Calculated properties

* CdZnGa4O8 (F-43m): r2SCAN computed VBM–CBM gap 2.64 eV
* BaSrW2O8 (I-4): HSE06@PBE computed VBM–CBM gap 6.26 eV